bare (111)-oriented iridium surface, C atom (bonded to 3 C and Ru; one of 2 alike) of intact adsorbed Ru(EtCp)2, coverage 0.98 per nm² by r2SCAN ΔSCF on r2SCAN+rVV10 geometries (remark: not checked against measurements; partly dissociated, with a bond stretched by over 18%; at best metastable, as a reacted form is lower; the hole is probably overscreened in this small cell; a charge-transfer final state, so the main line may lie higher) → core-level C 1s binding-energy shift (relative to C bonded to 3 C and Ru in gaseous Ru(EtCp)2, after adding the adsorbate-free surface's work function) 0.95 eV, final-state (screening) part of the C 1s shift (relative to C bonded to 3 C and Ru in gaseous Ru(EtCp)2, after adding the adsorbate-free surface's work function) -1.42 eV
amorphous SiO2 with a surface OH density of 4.1 nm⁻², C atom (bonded to 3 H and Al; one of 2 alike) of intact adsorbed AlMe2Cl, coverage 0.69 per nm² by HSE06 ΔSCF on r2SCAN+rVV10 geometries (remark: not checked against measurements; one small patch, and a learned potential made the glass; the surface is metastable, as it has a lower form) → C 1s binding energy shift relative to C bonded to 3 H and Al in gas-phase AlMe2Cl -1.40 eV
bare (0001)-oriented ruthenium surface, C atom (bonded to 2 N, and to 3 Ru of the surface) of intact adsorbed 1,3-dimethylimidazol-2-ylidene, coverage 0.99 per nm² by RPBE ΔSCF on r2SCAN+rVV10 geometries (remark: not checked against measurements) → core-level C 1s binding-energy shift (relative to C bonded to 2 N in gaseous IMe, after adding the adsorbate-free surface's work function) 0.17 eV
clean Si(100)-p(2×2) surface with asymmetric dimers, C atom (bonded to 2 O and C, and to Si of the surface) of intact adsorbed EtCOOH, coverage 0.85 per nm² by r2SCAN ΔSCF on r2SCAN+rVV10 geometries (remark: not checked against measurements) → core-level C 1s binding-energy shift (relative to C bonded to 2 O and C in gaseous EtCOOH) -3.36 eV, initial-state part of the C 1s shift (relative to C bonded to 2 O and C in gaseous EtCOOH) 0.01 eV, final-state (screening) part of the C 1s shift (relative to C bonded to 2 O and C in gaseous EtCOOH) -3.37 eV
bare Mo(110), C atom (in C2H5; bonded to 3 H and C, and to Mo of the surface; one of 2 alike) of the adsorbed product of the step ZnEt* → Zn* + Et* (earlier: ZnEt2 dissociates at its bond to Et), coverage 0.89 per nm² by RPBE ΔSCF on r2SCAN+rVV10 geometries (remark: not checked against measurements; the product may have lower forms) → C 1s core-electron binding energy shift (ΔCEBE) from C bonded to 3 H and C in an isolated ZnEt2 molecule, with the adsorbate-free slab's work function added -0.77 eV
clean α-Al2O3(0001), C atom (bonded to 3 H and Si; C-Si 1.88 Å) of intact adsorbed SiMe2(NMe2)2, coverage 0.73 per nm² by r2SCAN ΔSCF on r2SCAN+rVV10 geometries (remark: not checked against measurements; at best metastable, as a reacted form is lower) → C 1s core-level shift with respect to C bound to 3 H and Si in gaseous bis(dimethylamino)dimethylsilane 0.79 eV, C 1s core-level shift in the initial-state approximation, referenced to C bonded to 3 H and Si in gaseous Me2Si(NMe2)2 1.54 eV, ΔE_final(C 1s) (screening part of the BE shift, vs C bonded to 3 H and Si in gas-phase SiMe2(NMe2)2) -0.75 eV
amorphous InGaZnO4 with a surface OH density of 6.9 nm⁻², C atom (bonded to H and 2 C; one of 3 alike) of intact adsorbed MgCp2, coverage 0.86 per nm² by r2SCAN ΔSCF on r2SCAN+rVV10 geometries (remark: not checked against measurements; one small patch, and a learned potential made the glass; the surface is metastable, as it has a lower form; partly dissociated, with a bond stretched by over 18%; a bond of the surface opens) → C 1s XPS chemical shift vs. C bonded to H, 2 C and Mg in gaseous Cp2Mg -1.33 eV, initial-state part of the C 1s shift (relative to C bonded to H, 2 C and Mg in gaseous MgCp2) -0.05 eV, final-state (screening) part of the C 1s shift (relative to C bonded to H, 2 C and Mg in gaseous MgCp2) -1.28 eV
clean NiAl(110), C atom (in CH3Cl2Si; bonded to 3 H and Si) of reacted SiMeCl3 (split into CH3Cl2Si (on Ni) and Cl (on Al and Ni)), coverage 1.08 per nm² by r2SCAN ΔSCF on r2SCAN+rVV10 geometries (remark: not checked against measurements; other products may be lower) → core-level C 1s binding-energy shift (relative to C bonded to 3 H and Si in gaseous SiMeCl3, after adding the adsorbate-free surface's work function) -2.07 eV, initial-state part of the C 1s shift (relative to C bonded to 3 H and Si in gaseous SiMeCl3, after adding the adsorbate-free surface's work function) -0.04 eV, final-state (screening) part of the C 1s shift (relative to C bonded to 3 H and Si in gaseous SiMeCl3, after adding the adsorbate-free surface's work function) -2.03 eV